We ran TASK on an O vacancy with added NH near the interface of SiO2 on relaxed Si0.25Ge0.75(001) (0.0 Å into the amorphous SiO2 from interface 1) (remark: one site in one model; shallow levels aren't counted) and found that its charge state stable throughout the band gap of Si0.25Ge0.75 is 0.00 e.